Simulation summary

DFT (r2SCAN) gives AgCuSc2Se4 (Cm) (external pressure of 1.5 GPa) a lowest optical phonon at the zone centre (negative if imaginary) of 55.29 cm⁻¹. EAM (force field) predicts that PtCu4 (C2/m) (remark: without LO-TO splitting) has a highest zone-center phonon frequency of 264 cm⁻¹. DFT (PBEsol) gives In3P2As (Pmm2) a formation energy of -0.20 eV per atom. PET-OMat-S (machine-learned potential) gives NiMgO2 (P4/mmm) an elastic Debye temperature of 687.5 K.